Simulation summary

La2CoNi3P4 (lanthanum cobalt nickel phosphide) in P-4m2 | r2SCAN | volume: 15.4 Å³/atom
Y-Pb compound Y5Pb3 in P63/mcm | r2SCAN | volume: 29.4 Å³/atom